DFT results

Within GGA-PBEsol, a neutral Ca-on-K antisite defect (site 2 of 2) in K2CaSnO4 (space group P2/m) (pure-element reservoirs, 32-atom supercell) is found to have an E_f of -1.36 eV.
A neutral Bi vacancy in Ba2CuBiO6 (space group I4/mmm) (40-atom cell, from the pure elements) was studied in rMS-RPBEl (remark: doubtful: it includes the strain energy of another functional's geometry), where its E_f equals 6.51 eV.